First-principles data

With DD-r2SCAN, we obtain for the F-vacancy pair (F(O)–V(In)) in bixbyite indium sesquioxide (Ia-3) (on the In site with 6 O neighbours at a mean 2.19 Å, net spin 1 μB at charge -1 and 0 μB at charge -2) (remark: one charge is never the lowest (negative U)) a generalised configuration coordinate offset ΔQ between the -1 and -2 charge states of 3.30 amu^½ Å and a largest atom displacement on changing charge state, -1/-2 of 0.18 Å. Calculations on an O vacancy in the near-interface region of SiO2 on strained Si0.75Ge0.25(001) (matched to Si) (0.4 Å into the amorphous SiO2 from interface 1, at a site bonded to 2 Si) with DFT-HSE06 (remark: one site in one model; one charge is only metastable; this method missed its lab check; includes rebonding) yield a mass-weighted structural difference between the equilibrium geometries in charge states +2 and 0 of 12.9 amu^½ Å. Calculations on the Cu-vacancy pair (Cu(Zn)–V(Zn)) in wurtzite zinc monoxide (P63mc) (net spin 3 μB at charge 0 and 2 μB at charge -1) with DD-r2SCAN yield a generalised configuration coordinate offset ΔQ between the 0 and -1 charge states of 2.72 amu^½ Å and a largest atom displacement on changing charge state, 0/-1 of 0.17 Å. Calculations on a Hg dopant on a Ti site (Hg(Ti)) in rutile titanium(IV) oxide (net spin 1 μB at charge -1 and 0 μB at charge -2) with HISS (remark: one charge is never the lowest (negative U); depends on the cell's size) yield a generalised configuration coordinate offset ΔQ between the -1 and -2 charge states of 1.86 amu^½ Å and a largest atom displacement on changing charge state, -1/-2 of 0.17 Å. With DD-r2SCAN, we obtain for a N dopant on an O site (N(O)) in hexagonal lanthanum(III) oxide (P-3m1) (net spin 0 μB at charge +7 and 1 μB at charge +6, in a metastable form at charge +7) (remark: it has rearranged away from the named sites; one charge is never the lowest (negative U); an unsure charge correction) a generalised configuration coordinate offset ΔQ between the +7 and +6 charge states of 3.26 amu^½ Å and a largest atom displacement on changing charge state, +7/+6 of 0.19 Å. With DFT-HSE06, we obtain for In on Ga's site next to a vacancy of Ga in wurtzite GaN (P63mc) (net spin 3 μB at charge 0 and 2 μB at charge -1) (remark: the spin is unsure) a generalised configuration coordinate offset ΔQ between the 0 and -1 charge states of 1.88 amu^½ Å and a largest atom displacement on changing charge state, 0/-1 of 0.11 Å. With DFT-r2SCAN, we obtain for the H-H pair (H(i)–H(i)) in β-trisilicon tetranitride (net spin 0 μB at charge +2 and 1 μB at charge +1) (remark: one charge is never the lowest (negative U); the pair isn't bound at some charges) a generalised configuration coordinate offset ΔQ between the +2 and +1 charge states of 1.93 amu^½ Å and a largest atom displacement on changing charge state, +2/+1 of 1.38 Å. Calculations on interstitial O near the interface of orthorhombic Hf0.5Zr0.5O2(100) on amorphous Al2O3 (4.7 Å into the orthorhombic Hf0.5Zr0.5O2 from interface 2, bonded to 1 Hf + 2 Zr at charge 0, bonded to 2 Hf + 2 Zr at charge -2) with DFT-HSE06 (remark: one site in one model; the defect moves or rebonds away from this site; its depth differs with its charge; this method missed its lab check; includes rebonding) yield a mass-weighted structural difference between the equilibrium geometries in charge states 0 and -2 of 14.4 amu^½ Å. With DFT-r2SCAN, we obtain for C on S's site in 2H-WS2 (P63/mmc) (net spin 1 μB at charge -1 and 0 μB at charge -2) (remark: one charge would lose its carrier to a band; an unsure charge correction) a generalised configuration coordinate offset ΔQ between the -1 and -2 charge states of 1.31 amu^½ Å and a largest atom displacement on changing charge state, -1/-2 of 0.05 Å. With DD-r2SCAN, we obtain for a N dopant on an O site (N(O)) in monoclinic zirconium oxide (on the O site with 3 Zr neighbours at a mean 2.09 Å, net spin 0 μB at charge +1 and 1 μB at charge 0) (remark: one charge is never the lowest (negative U)) a generalised configuration coordinate offset ΔQ between the +1 and 0 charge states of 5.49 amu^½ Å and a largest atom displacement on changing charge state, +1/0 of 0.86 Å. With HISS, we obtain for the Li-N pair (Li(Zn)–N(O)) in indium gallium zinc oxide (InGaZnO4) (P2/m) (with its cations ordered, on the O site with 2 Ga + 2 Zn neighbours at a mean 2.03 Å, net spin 2 μB at charge +2 and 1 μB at charge +1, in a metastable form at charge +1) (remark: one charge is never the lowest (negative U)) a generalised configuration coordinate offset ΔQ between the +2 and +1 charge states of 5.55 amu^½ Å and a largest atom displacement on changing charge state, +2/+1 of 0.65 Å. Calculations on Ge on Al's site next to a vacancy of O in alpha-Al2O3 (R-3c) (net spin 1 μB at charge -2 and 0 μB at charge -3) with DD-r2SCAN (remark: the same atoms are lower as another defect; a lower electronic state was found) yield a generalised configuration coordinate offset ΔQ between the -2 and -3 charge states of 2.62 amu^½ Å and a largest atom displacement on changing charge state, -2/-3 of 0.22 Å. Calculations on a near-interfacial O_i defect in the a-HfO2/single-layer WSe2 heterostructure (6.8 Å into the amorphous HfO2 from interface 2, bonded to 3 Hf at charge 0, bonded to 3 Hf at charge -2) with HSE06+D3(BJ) (remark: one site in one model; one charge is only metastable; the defect moves or rebonds away from this site; its depth differs with its charge; this method missed its lab check; includes rebonding) yield a mass-weighted structural difference between the equilibrium geometries in charge states 0 and -2 of 24.7 amu^½ Å. With DFT-HSE06, we obtain for a Se-on-Zn antisite defect (Se(Zn)) in zinc-blende ZnSe (net spin 1 μB at charge +1 and 0 μB at charge 0) a generalised configuration coordinate offset ΔQ between the +1 and 0 charge states of 4.19 amu^½ Å and a largest atom displacement on changing charge state, +1/0 of 0.35 Å. With DD-r2SCAN, we obtain for W on Hf's site next to interstitial H in HfZrO4 (Pc) (net spin 2 μB at charge +1 and 1 μB at charge 0, in a metastable form at charge 0) (remark: a lower electronic state was found) a generalised configuration coordinate offset ΔQ between the +1 and 0 charge states of 3.82 amu^½ Å and a largest atom displacement on changing charge state, +1/0 of 0.24 Å. With HISS, we obtain for a Si-on-Hf antisite defect (Si(Hf)) in hafnon (hafnium(IV) silicate) (net spin 0 μB at charge 0 and 1 μB at charge -1) a generalised configuration coordinate offset ΔQ between the 0 and -1 charge states of 5.52 amu^½ Å and a largest atom displacement on changing charge state, 0/-1 of 0.49 Å.